Simulation summary

Compound, Symmetry, Theory, Extinction coefficient κ of the film at a wavelength of 248 nm, Refractive index n of the film at 248 nm
epsilon-titanium(II) oxide, -, "r2SCAN, with independent particles", 1.57, 0.66
PrAg2Sn2, #139, "r2SCAN+rVV10, with independent particles", 2.65, 1.50